{"formula": "ligand-exchange pathway from TiF4 + BCl3 to TiClF3 + BCl2F in the gas phase", "xc": "ωB97M-V//ωB97X-D3(BJ)", "remark": "not checked against measurements; part of the path wasn't followed, so the barrier may be higher", "enthalpy of the singlet transition state relative to the separated reactants at 298 K [kJ mol⁻¹]": 13.6}
{"formula": "substrate-free SnO2 film (tetragonal rutile, P42/mnm) with (100) orientation and 6 layers of cations", "case": "uncovered surfaces", "xc": "one-shot HSE06 on r2SCAN+rVV10 orbitals and geometries", "remark": "not checked against measurements; a one-shot gap may be too wide; the k-mesh can miss a band edge", "electron affinity (EA) based on the bulk conduction band edge, averaged over the top and bottom surfaces [eV]": 6.37}